{"compound": "rock salt-type GaN:Be,Ge (8.33% Be, 8.33% Ge, relative to all cations)", "system": "stress-free, one quasi-random Ga40Be4Ge4N48 cell", "method": "r²SCAN+rVV10", "effective coordination number (ECN) of Ga": 5.8, "average bond distance of Ga to its bonded neighbors [Å]": 2.097, "effective coordination number (ECN) of Ge": 5.9, "average bond distance of Ge to its bonded neighbors [Å]": 2.027, "effective coordination number (ECN) of Be": 3.0, "average bond distance of Be to its bonded neighbors [Å]": 1.725}
{"compound": "layered hexagonal (held flat) GaN with Sr on 25% of the cation sites and Ti on 25% of the cation sites", "system": "stress-free, one quasi-random Ga24Sr12Ti12N48 cell", "method": "r²SCAN+rVV10", "effective coordination number (ECN) of Ga": 3.5, "average bond distance of Ga to its bonded neighbors [Å]": 1.964, "effective coordination number (ECN) of Sr": 4.7, "average bond distance of Sr to its bonded neighbors [Å]": 2.465, "effective coordination number (ECN) of Ti": 3.9, "average bond distance of Ti to its bonded neighbors [Å]": 1.959}
{"compound": "Ca-Hf co-doped h-BN-like GaN (16.7% Ca, 16.7% Hf of cation sites), constrained to be planar", "system": "clamped to the wurtzite phase's (0001) plane at +2% biaxial strain, one quasi-random Ga32Ca8Hf8N48 cell", "method": "r²SCAN+rVV10", "effective coordination number (ECN) of Ga": 3.4, "average bond distance of Ga to its bonded neighbors [Å]": 1.929, "effective coordination number (ECN) of Ca": 4.5, "average bond distance of Ca to its bonded neighbors [Å]": 2.262, "effective coordination number (ECN) of Hf": 4.3, "average bond distance of Hf to its bonded neighbors [Å]": 2.072}
{"compound": "rock salt-type GaN:Zn,W (25% Zn, 8.33% W, relative to all cations)", "system": "stress-free, one quasi-random Ga32Zn12W4N48 cell", "method": "r²SCAN+rVV10", "effective coordination number (ECN) of Ga": 5.7, "average bond distance of Ga to its bonded neighbors [Å]": 2.102, "effective coordination number (ECN) of Zn": 5.8, "average bond distance of Zn to its bonded neighbors [Å]": 2.189, "effective coordination number (ECN) of W": 4.8, "average bond distance of W to its bonded neighbors [Å]": 1.977}